First-principles data

| formula | system | theory | remark | result |
|---|---|---|---|---|
| bare TiN(100) slab | reaction [C4H9S]* + TiBr4 → Br* + [C4H9S]TiBr3 at a full inhibitor layer of butanethiol (bound by BuSH → C4H9S* + ½ H2; 5.6 per nm²), 1.78 nm² cell | optB88-vdW//r2SCAN+rVV10 | not checked against measurements; other bonds change too; the reference layer relaxed to a lower form | energy of the separated products relative to the separated reactants 1.63 eV |
| a-HfO2 with a surface OH coverage of 6.7 per nm² | reaction O-[C3H9Si]* + LaCp3 → O-La(C5H5)2* + [C3H9Si]C5H5 (LaCp3 = tris(cyclopentadienyl)lanthanum) at a full inhibitor layer of (dimethylamino)trimethylsilane (bound by SiMe3(NMe2) + H* → SiC3H9* + C2H7N; 2.5 per nm²), less one molecule per cell,, 1.19 nm² cell | r2SCAN+rVV10 | a spectator ligand has slipped on or left its metal; one patch of a glass that a learned potential made | Bader partial charge on the reacting O atom in the transition-state structure -1.39 e; Bader partial charge on the reacting Si atom in the transition-state structure 2.85 e; Bader partial charge on the reacting La atom in the transition-state structure 2.00 e; Bader partial charge on the reacting C atom in the transition-state structure -0.47 e |
| bare W(110) | reaction [C4H9S]* + WOCl4 → Cl* + [C4H9S]WOCl3 at a full inhibitor layer of butanethiol (bound by BuSH → C4H9S* + ½ H2; 6.1 per nm²), less one molecule per cell,, 1.48 nm² cell, gas at 10 Pa | transition-state theory on r2SCAN+rVV10 | not checked against measurements; from a constrained structure, not a true saddle; the adsorbed precursor is ionized, so this holds only at about one per cell; the reference layer relaxed to a lower form; the top may be a constrained point on the way into the layer; with estimated vibrations | lg(A/s⁻¹) for the forward reaction of the adsorbed reactant, T = 400 °C 12.2; decadic logarithm of the rate coefficient in s⁻¹ for reaction out of the adsorbed state at 400 °C 6.7 |
| a-SiO2 with a surface OH coverage of 4.1 per nm² | reaction [C6H5O]* + MoO2Cl2 → Cl* + [C6H5O]MoO2Cl at a full inhibitor layer of phenol (bound by phenol + OH* → C6H5O* + H2O; 4.1 per nm²), 1.45 nm² cell, gas at 10 Pa | transition-state theory on HSE06-D3(BJ)//r2SCAN+rVV10 | not checked against measurements; one patch of a glass that a learned potential made; the slab has a lower form; with estimated vibrations | log10 of the net rate per site in s⁻¹ at 250 °C, ignoring competing reactions -17.2; log10 of the net rate per site in s⁻¹ at 400 °C, ignoring competing reactions -13.4; log10 of the net rate per site in s⁻¹ at 550 °C, ignoring competing reactions -11.0 |